Within DFT (r2SCAN), Be4FeGe (F-43m) is found to have a lattice parameter a of 5.936 Å, a density ρ of 5.226 g/cm³ and an average nearest-neighbor distance of 2.207 Å.